CNb6P2 (space group C2/m), (110) slab, slab thickness = 12.7 Å by HSEsol (remark: doubtful: it includes the strain energy of another functional's geometry) => surface energy 3.08 J/m2
O2SrZn (space group R-3m) by DFT (PBEsol) (remark: without LO-TO splitting) => highest zone-center phonon frequency 759 cm-1